Calculated properties

At the ωB97X-D3(BJ) level, gaseous SnH3(iPr)⁻ (doublet, anion of: trihydrido(isopropyl)tin) (remark: the ion is at best metastable) shows a highest net Hirshfeld spin carried by any one H atom bonded only to the central Sn of 0.22 and a Hirshfeld spin population on the isopropyl ligand of 0.04.